When a complex of zinc substituting for gallium and manganese substituting for gallium in GaN (ground-state configuration in each charge state) is calculated with HSE06 hybrid DFT (remark: not checked against measurements), the algebraically smallest eigenvalue of Pij, the elastic dipole tensor, in the +1 charge state with EF at the valence-band edge (positive if the crystal expands) is -1.6 eV, the elastic dipole tensor, middle principal component, q = +1, EF at VBM, positive if the defect expands the lattice is 1.2 eV and the largest eigenvalue of the defect force-dipole tensor at charge +1, with the Fermi level at the valence band edge (positive when the defect expands the lattice) is 1.4 eV.
When a complex of an oxygen vacancy and yttrium substituting for aluminum in alpha-Al2O3 (ground-state configuration in each charge state) is calculated with DD-r2SCAN (remark: not checked against measurements), the minimum principal component of the elastic dipole tensor for q = 0 (positive = expansive) is 8.5 eV, the middle principal value of the elastic dipole tensor Pij at q = 0 (positive = expands the crystal) is 19.7 eV and the P1 in the 0 charge state (elastic dipole principal values ordered P1 ≥ P2 ≥ P3, positive for dilatation of the crystal) is 20.9 eV.